First-principles data

Calculations on the (100) surface of barium zinc oxysulfide (BaZnOS) (Pca2_1) (15.6 Å film) with DFT (r2SCAN) yield a surface energy of 0.42 J/m².
With hybrid DFT (HSE06), we obtain for substitutional hafnium on the tin site in stannite CZTS (20% Hf) a lattice constant a of 5.446 Å, a lattice constant c of 10.90 Å, a mean distance from the doped site to its 4 nearest neighbours of 2.409 Å and a change in volume per atom of 0.096 %.
Calculations on substitutional lead on the silicon site in Sr5Ge2Si (I4/mcm) (1 in 4) with r2SCAN+SOC (remark: doubtful: it includes the strain energy of another functional's geometry) yield a substitution energy of -1.10 eV.
With TASK, we obtain for a neutral manganese-on-germanium antisite in CaMnGe2O7 (C2) (33-atom cell) a net spin moment of the cell of 12 μB and a largest spin moment on one atom of 3.191 μB.
Calculations on the (010) surface of Ga3AlBAs5 (Cm) (5.8 Å film) with WC (remark: doubtful: it includes the strain energy of another functional's geometry) yield a surface energy of 0.75 J/m².
With DFT (r2SCAN), we obtain for TiAl2 (C2/m) a lattice constant a of 12.07 Å, a lattice constant b of 3.914 Å and a lattice constant c of 3.990 Å.
With DFT (r2SCAN), we obtain for Ca3Hf2TaN6 (C2/m) a density of states within about 0.4 eV of the Fermi level of 0.152 states/eV per atom.
With hybrid DFT (HSE06), we obtain for a neutral gallium vacancy (next to 5 Ga) in BaIrGa6 (P4/mmm) (32-atom cell, from the pure elements) (remark: doubtful: it includes the strain energy of another functional's geometry) a formation energy of 1.33 eV.
Calculations on a neutral Ru vacancy in RuIn2 (P4/mmm) (24-atom cell, In-rich) with TPSS (remark: doubtful: it includes the strain energy of another functional's geometry) yield a formation energy of 0.36 eV.
With DFT (PBEsol), we obtain for a (110)-oriented Y5NiAu4 surface (P4/mmm) (9.9 Å film) a work function of 3.32 eV.
With hybrid DFT (HSE06), we obtain for substitutional nitrogen on the oxygen site (site 4 of 4) in HfSn3O8 (P2) (1 in 16) a calculated widest gap near the Fermi level of 3.223 eV, a calculated gap between filled and empty levels of 3.223 eV, a net spin moment of the cell of 1 μB and a largest spin moment on one atom of 0.775 μB.
With DFT (r2SCAN), we obtain for the (100) surface of calcium peroxide (CaO2) (Pna2_1) (10.5 Å film) an ionization energy of 4.36 eV.
With DFT (PBEsol), we obtain for Mg4IrCu (P4/mmm) a density of states within about 0.2 eV of the Fermi level of 0.304 states/eV per atom, a shear modulus (Hill average) of 44.97 GPa, a Young's modulus (Hill average) of 110.9 GPa, an elastic constant C11 of 132.4 GPa, an elastic constant C12 of 62.80 GPa and an elastic constant C13 of 52.89 GPa.
Calculations on substitutional rhodium on the iron site in CuAl2-type iron distannide (1 in 8) with hybrid DFT (HSE06) (remark: not the ground state) yield a density of states within about 0.4 eV of the Fermi level of 0.332 states/eV per atom, a spin polarisation near the Fermi level of 2.67 %, a net spin moment of the cell of 17.95 μB and a largest spin moment on one atom of 3.035 μB.
Calculations on a (100)-oriented film of SrB2C2 (about 8 Å thick ({110} on the underlying tetragonal axes)) with HISS yield an ionization energy of 4.64 eV.
With hybrid DFT (HSE06), we obtain for substitutional platinum on the nickel site in ScTiNi2 (P4/mmm) (6.25% Pt) a density of states within about 0.4 eV of the Fermi level of 0.561 states/eV per atom.